First-principles data

## monoclinic barium chloroplatinate (No. 15), Ba self-interstitial (Ba_i), in equilibrium with the phases into which the crystal would decompose
r2SCAN+rVV10 with HSE06 band edges results
remark: further charges may be stable
formation energy with Fermi level at valence band top (charge +2): -2.49 eV
formation energy with Fermi level at valence band top (charge +1): -1.00 eV

## M-LiTa3O8, vacancy on the Ta sublattice (VTa), site 8f at 0.24 0.09 0.75, in the growth that favours it most
r2SCAN with HSE06 band edges results
formation energy with Fermi level in mid gap: 5.70 eV

## HfSSe (No. 164), randomly mixed alloy
r2SCAN+rVV10 results
mean nearest neighbour distances (Hf–S): 2.54 Å
mean nearest neighbour distances (Hf–Se): 2.67 Å

## monoclinic AlWO4 (No. 12), C replacing O (CO), site 4i at 0.39 0 0.22, in the growth that favours it most
r2SCAN with HSE06 band edges results
remark: further charges may be stable
formation energy with Fermi level at valence band top (charge 0): 3.15 eV